First-principles data

compound  space group  case  functional  remark  result
LaY2Ni9  R-3m  -  GGA-PBEsol  doubtful: the average over energy may be far from the value at the Fermi level itself, and can even change the other way  density of states within about 0.4 eV of the Fermi level 0.994 states/eV per atom
tetragonal Ir$_3$Fe  P4/mmm, tetragonal  Lu$_{\mathrm{Ir}}$ center (site 1 of 2), 1 in 24  SOGGA  doubtful: it includes the strain energy of another functional's geometry  substitution energy -0.25 eV